Computed values

Q: What does r²SCAN give for the (10-10) face of molybdenum trioxide (MoO3) (P-62m) (remark: may be polar)?
A: The surface energy is 1.9 J/m2.

Task: estimate the r²SCAN+rVV10 result for the (101) surface of GdSc22CrTe12Se24 (Pm).
Answer: surface energy 0.6 J/m2